Relaxed structures from a DFT study of Ga on Al's site next to Si on Al's site in Al2O3 (C2/m)

They can include metastable forms, forms that only their symmetry keeps from distorting, and reference structures, such as a clean host or a free molecule. Many lattices were held, and may come from another functional. Learned potentials proposed many of the starting structures, and made any amorphous part.

A supercell with the defect (38 Al, 1 Ga, 60 O and 1 Si atoms, charge -1), relaxed in r2SCAN:
100
Lattice="4.5511 -7.275 5.4425 -4.5511 -7.275 -5.4425 2.7066 0 -10.9108" pbc="T T T"
Al -1.156 -7.275 -14.724
O -0.567 -7.334 -13.068
Al -1.121 -8.686 -11.897
Al -0.875 -5.86 -11.917
O 0.73 -11.645 -11.34
O 0.777 -8.764 -11.261
O 0.75 -2.902 -11.261
O 0.834 -5.829 -11.246
O -1.137 -7.345 -10.468
Al 0.61 -10.154 -9.963
Al 0.625 -7.313 -9.853
Al 0.611 -4.365 -9.881
O 2.429 -13.099 -9.557
O 2.462 -10.204 -9.599
O 2.453 -7.302 -9.57
O 2.444 -4.366 -9.578
O 2.429 -1.43 -9.592
Al 3.387 -11.652 -9.287
Al 3.394 -8.753 -9.292
Al -2.514 -7.265 -9.323
Al 3.362 -5.832 -9.288
Al 3.345 -2.89 -9.297
O 0.192 -11.57 -8.972
O 0.318 -8.766 -8.754
O 0.322 -5.83 -8.758
O 0.299 -2.91 -8.768
O 3.879 -11.661 -7.601
O 3.763 -8.764 -7.577
O -2.135 -7.268 -7.597
O 3.729 -5.832 -7.581
O 3.712 -2.876 -7.592
Ga 0.466 -11.959 -7.149
Al 0.71 -5.832 -7.051
Al 0.689 -2.827 -7.063
Al 0.704 -8.846 -7.047
O 1.599 -10.333 -6.788
O 1.604 -7.33 -6.772
O 1.601 -4.33 -6.778
O 1.521 -1.28 -6.833
O 1.999 -13.405 -6.654
Al 3.423 -10.247 -6.455
Al -2.426 -5.82 -6.455
Al 3.446 -4.346 -6.467
Al -2.443 -8.719 -6.445
Al 3.438 -7.299 -6.447
O -0.61 -8.73 -5.815
O 5.286 -7.27 -5.831
O -0.595 -5.819 -5.819
O -0.602 -2.913 -5.816
O -0.743 -11.571 -5.669
O 3.27 -2.867 -5.151
O 3.366 -11.652 -5.074
O 3.302 -8.744 -5.086
O -2.587 -7.259 -5.087
O 3.284 -5.848 -5.104
Al 5.146 -8.75 -4.474
Al -0.751 -7.279 -4.467
Al 5.125 -5.806 -4.496
Al -0.745 -4.358 -4.464
Al -0.782 -10.18 -4.438
O 1.069 -13.086 -4.137
O 1.078 -10.186 -4.122
O 1.085 -7.275 -4.132
O 1.094 -4.349 -4.136
O 1.098 -1.453 -4.135
Al 2.027 -11.64 -3.877
Al 2.012 -8.734 -3.839
Al 2.012 -5.813 -3.835
Al 2.048 -2.903 -3.842
O -1.117 -11.631 -3.268
O -1.051 -8.73 -3.322
O 4.865 -7.314 -3.321
O -1.031 -5.814 -3.324
O -1.063 -2.902 -3.326
O 2.424 -11.642 -2.155
O 2.427 -8.73 -2.137
O 2.315 -5.807 -2.114
O 2.417 -2.904 -2.127
Si 5.201 -6.97 -1.655
Al -0.648 -11.637 -1.599
Al -0.674 -8.736 -1.614
Al -0.611 -5.824 -1.621
Al -0.687 -2.896 -1.613
O 0.277 -13.096 -1.308
O 0.286 -10.183 -1.324
O 0.275 -7.298 -1.313
O 0.258 -4.338 -1.307
O 0.26 -1.443 -1.332
Al 2.123 -10.187 -1.006
Al 2.116 -7.281 -0.993
Al 2.082 -4.341 -0.966
O 3.974 -7.328 -0.377
O 1.968 -11.648 0.359
O 1.97 -8.735 0.363
O 1.936 -5.856 0.38
O 1.906 -2.853 0.374
Al 3.815 -8.727 0.978
Al 3.766 -5.783 1.009
O 3.477 -7.266 2.123
Al 3.878 -7.264 3.832

A supercell with the defect (38 Al, 1 Ga, 60 O and 1 Si atoms, charge -1), relaxed in HSE06:
100
Lattice="4.5511 -7.275 5.4425 -4.5511 -7.275 -5.4425 2.7066 0 -10.9108" pbc="T T T"
Al -1.157 -7.276 -14.724
O -0.568 -7.337 -13.069
Al -1.123 -8.685 -11.896
Al -0.876 -5.863 -11.92
O 0.729 -11.645 -11.341
O 0.777 -8.766 -11.262
O 0.749 -2.902 -11.263
O 0.831 -5.83 -11.25
O -1.135 -7.349 -10.463
Al 0.612 -10.155 -9.963
Al 0.625 -7.314 -9.851
Al 0.611 -4.365 -9.881
O 2.432 -13.1 -9.558
O 2.465 -10.204 -9.6
O 2.454 -7.302 -9.571
O 2.445 -4.366 -9.58
O 2.431 -1.43 -9.594
Al 3.387 -11.653 -9.287
Al 3.392 -8.754 -9.292
Al -2.516 -7.264 -9.323
Al 3.36 -5.832 -9.287
Al 3.343 -2.89 -9.297
O 0.201 -11.57 -8.969
O 0.324 -8.767 -8.754
O 0.327 -5.83 -8.758
O 0.304 -2.91 -8.769
O 3.877 -11.662 -7.601
O 3.757 -8.765 -7.575
O -2.139 -7.268 -7.597
O 3.723 -5.832 -7.579
O 3.705 -2.876 -7.591
Ga 0.464 -11.956 -7.152
Al 0.713 -5.831 -7.051
Al 0.691 -2.824 -7.063
Al 0.708 -8.846 -7.047
O 1.596 -10.337 -6.788
O 1.603 -7.329 -6.77
O 1.6 -4.329 -6.776
O 1.518 -1.277 -6.833
O 2 -13.407 -6.649
Al 3.421 -10.249 -6.455
Al -2.427 -5.82 -6.456
Al 3.445 -4.346 -6.466
Al -2.443 -8.718 -6.446
Al 3.438 -7.3 -6.445
O -0.61 -8.73 -5.818
O 5.286 -7.269 -5.833
O -0.595 -5.82 -5.822
O -0.602 -2.913 -5.818
O -0.742 -11.571 -5.675
O 3.366 -11.649 -5.071
O 3.302 -8.743 -5.083
O -2.586 -7.259 -5.086
O 3.285 -5.847 -5.099
O 3.27 -2.868 -5.148
Al 5.147 -8.75 -4.474
Al -0.751 -7.279 -4.467
Al 5.125 -5.807 -4.492
Al -0.745 -4.358 -4.465
Al -0.782 -10.18 -4.439
O 1.07 -13.085 -4.136
O 1.079 -10.186 -4.123
O 1.085 -7.275 -4.132
O 1.094 -4.349 -4.136
O 1.098 -1.453 -4.136
Al 2.026 -11.639 -3.876
Al 2.01 -8.734 -3.839
Al 2.009 -5.813 -3.834
Al 2.044 -2.902 -3.842
O -1.113 -11.63 -3.271
O -1.047 -8.73 -3.323
O 4.871 -7.316 -3.319
O -1.028 -5.814 -3.325
O -1.061 -2.901 -3.327
O 2.421 -11.641 -2.154
O 2.423 -8.73 -2.137
O 2.312 -5.806 -2.113
O 2.413 -2.904 -2.127
Si 5.204 -6.97 -1.655
Al -0.648 -11.637 -1.6
Al -0.672 -8.736 -1.614
Al -0.61 -5.824 -1.622
Al -0.687 -2.896 -1.614
O 0.276 -13.095 -1.308
O 0.285 -10.183 -1.324
O 0.274 -7.298 -1.313
O 0.256 -4.338 -1.307
O 0.258 -1.443 -1.333
Al 2.122 -10.187 -1.007
Al 2.117 -7.281 -0.993
Al 2.079 -4.34 -0.965
O 3.975 -7.329 -0.381
O 1.969 -11.648 0.36
O 1.97 -8.735 0.364
O 1.937 -5.855 0.383
O 1.906 -2.853 0.376
Al 3.815 -8.726 0.976
Al 3.767 -5.783 1.008
O 3.479 -7.265 2.122
Al 3.879 -7.264 3.831

A supercell with the defect (38 Al, 1 Ga, 60 O and 1 Si atoms, charge -1), relaxed in PBEsol:
100
Lattice="4.5511 -7.275 5.4425 -4.5511 -7.275 -5.4425 2.7066 0 -10.9108" pbc="T T T"
Al -1.153 -7.272 -14.718
O -0.545 -7.331 -13.063
Al -1.121 -8.682 -11.898
Al -0.869 -5.858 -11.908
O 0.731 -11.644 -11.326
O 0.775 -8.759 -11.253
O 0.751 -2.905 -11.252
O 0.844 -5.831 -11.233
O -1.138 -7.337 -10.477
Al 0.605 -10.156 -9.962
Al 0.627 -7.313 -9.853
Al 0.613 -4.366 -9.88
O 2.421 -13.097 -9.551
O 2.454 -10.207 -9.593
O 2.454 -7.303 -9.566
O 2.444 -4.366 -9.575
O 2.426 -1.427 -9.588
Al 3.393 -11.653 -9.282
Al 3.399 -8.757 -9.291
Al -2.511 -7.265 -9.321
Al 3.37 -5.832 -9.286
Al 3.351 -2.889 -9.296
O 0.149 -11.568 -8.966
O 0.298 -8.766 -8.756
O 0.307 -5.83 -8.759
O 0.283 -2.911 -8.77
O 3.906 -11.661 -7.597
O 3.782 -8.768 -7.574
O -2.12 -7.267 -7.594
O 3.748 -5.833 -7.578
O 3.729 -2.874 -7.589
Ga 0.467 -11.955 -7.151
Al 0.71 -5.834 -7.051
Al 0.689 -2.824 -7.063
Al 0.701 -8.852 -7.049
O 1.601 -10.344 -6.796
O 1.607 -7.335 -6.776
O 1.605 -4.329 -6.781
O 1.523 -1.271 -6.837
O 1.997 -13.39 -6.664
Al 3.425 -10.249 -6.454
Al -2.425 -5.819 -6.455
Al 3.447 -4.347 -6.466
Al -2.442 -8.717 -6.444
Al 3.441 -7.302 -6.449
O -0.608 -8.728 -5.809
O 5.285 -7.272 -5.823
O -0.593 -5.819 -5.813
O -0.599 -2.915 -5.81
O -0.732 -11.572 -5.671
O 3.267 -2.862 -5.162
O 3.366 -11.658 -5.082
O 3.299 -8.75 -5.096
O -2.59 -7.257 -5.092
O 3.281 -5.849 -5.115
Al 5.144 -8.752 -4.477
Al -0.752 -7.277 -4.468
Al 5.118 -5.806 -4.489
Al -0.745 -4.358 -4.466
Al -0.783 -10.178 -4.438
O 1.065 -13.087 -4.134
O 1.075 -10.187 -4.122
O 1.083 -7.274 -4.132
O 1.092 -4.347 -4.134
O 1.096 -1.455 -4.133
Al 2.031 -11.64 -3.876
Al 2.016 -8.734 -3.838
Al 2.018 -5.811 -3.835
Al 2.057 -2.904 -3.838
O -1.137 -11.631 -3.273
O -1.067 -8.728 -3.326
O 4.841 -7.318 -3.325
O -1.046 -5.813 -3.327
O -1.082 -2.903 -3.329
O 2.439 -11.641 -2.153
O 2.445 -8.731 -2.136
O 2.329 -5.807 -2.112
O 2.433 -2.902 -2.122
Si 5.197 -6.973 -1.658
Al -0.652 -11.637 -1.6
Al -0.682 -8.734 -1.616
Al -0.611 -5.824 -1.624
Al -0.694 -2.897 -1.615
O 0.279 -13.096 -1.308
O 0.287 -10.18 -1.327
O 0.28 -7.3 -1.314
O 0.262 -4.336 -1.309
O 0.261 -1.444 -1.334
Al 2.124 -10.188 -1.007
Al 2.119 -7.282 -0.994
Al 2.086 -4.341 -0.966
O 3.976 -7.328 -0.37
O 1.966 -11.648 0.351
O 1.969 -8.737 0.354
O 1.937 -5.854 0.37
O 1.908 -2.854 0.367
Al 3.814 -8.73 0.979
Al 3.767 -5.787 1.004
O 3.458 -7.268 2.12
Al 3.872 -7.264 3.831

A supercell with the defect (38 Al, 1 Ga, 60 O and 1 Si atoms, charge -1), relaxed in RPBE:
100
Lattice="4.5511 -7.275 5.4425 -4.5511 -7.275 -5.4425 2.7066 0 -10.9108" pbc="T T T"
Al -1.155 -7.27 -14.717
O -0.528 -7.332 -13.069
Al -1.118 -8.681 -11.903
Al -0.861 -5.858 -11.914
O 0.736 -11.643 -11.325
O 0.781 -8.76 -11.25
O 0.849 -5.831 -11.231
O 0.757 -2.905 -11.249
O -1.142 -7.338 -10.476
Al 0.6 -10.155 -9.959
Al 0.607 -4.366 -9.874
Al 0.621 -7.314 -9.846
O 2.45 -10.207 -9.586
O 2.45 -7.304 -9.56
O 2.441 -4.366 -9.57
O 2.422 -1.426 -9.581
O 2.416 -13.095 -9.545
Al 3.393 -11.652 -9.282
Al 3.399 -8.757 -9.291
Al -2.511 -7.265 -9.321
Al 3.369 -5.832 -9.287
Al 3.349 -2.888 -9.296
O 0.124 -11.566 -8.969
O 0.29 -5.83 -8.753
O 0.266 -2.911 -8.763
O 0.281 -8.767 -8.75
O 3.921 -11.659 -7.603
O 3.802 -8.766 -7.58
O -2.105 -7.267 -7.599
O 3.765 -5.833 -7.584
O 3.747 -2.873 -7.595
Ga 0.464 -11.96 -7.152
Al 0.71 -5.833 -7.051
Al 0.689 -2.825 -7.062
Al 0.701 -8.851 -7.047
O 1.61 -10.336 -6.799
O 1.611 -7.333 -6.782
O 1.609 -4.33 -6.787
O 1.528 -1.276 -6.839
O 2.007 -13.395 -6.676
Al 3.431 -10.246 -6.458
Al 3.446 -7.301 -6.454
Al -2.421 -5.819 -6.46
Al 3.453 -4.346 -6.472
Al -2.438 -8.717 -6.449
O -0.604 -8.727 -5.807
O 5.291 -7.271 -5.821
O -0.589 -5.819 -5.812
O -0.595 -2.916 -5.809
O -0.732 -11.571 -5.664
O 3.26 -2.86 -5.167
O 3.362 -11.658 -5.084
O 3.295 -8.75 -5.098
O -2.596 -7.256 -5.092
O 3.275 -5.851 -5.119
Al 5.139 -8.752 -4.472
Al -0.756 -7.278 -4.464
Al 5.112 -5.805 -4.486
Al -0.749 -4.358 -4.461
Al -0.789 -10.178 -4.431
O 1.063 -13.088 -4.133
O 1.072 -10.188 -4.118
O 1.081 -7.274 -4.128
O 1.09 -4.347 -4.13
O 1.093 -1.455 -4.126
Al 2.032 -11.641 -3.877
Al 2.016 -8.735 -3.839
Al 2.018 -5.811 -3.837
Al 2.059 -2.904 -3.838
O -1.154 -11.632 -3.265
O -1.079 -8.729 -3.321
O 4.821 -7.318 -3.319
O -1.059 -5.813 -3.322
O -1.096 -2.903 -3.325
O 2.454 -11.642 -2.158
O 2.46 -8.732 -2.142
O 2.346 -5.807 -2.118
O 2.448 -2.902 -2.126
Si 5.198 -6.972 -1.657
Al -0.651 -11.637 -1.6
Al -0.681 -8.734 -1.615
Al -0.611 -5.824 -1.624
Al -0.694 -2.896 -1.615
O 0.282 -13.096 -1.314
O 0.29 -10.181 -1.33
O 0.283 -7.3 -1.32
O 0.264 -4.336 -1.314
O 0.263 -1.443 -1.339
Al 2.128 -10.188 -1.012
Al 2.124 -7.283 -1
Al 2.088 -4.34 -0.969
O 3.98 -7.329 -0.37
O 1.961 -11.648 0.35
O 1.965 -8.738 0.353
O 1.931 -5.855 0.368
O 1.902 -2.852 0.366
Al 3.81 -8.731 0.984
Al 3.761 -5.786 1.011
O 3.444 -7.268 2.125
Al 3.871 -7.264 3.831
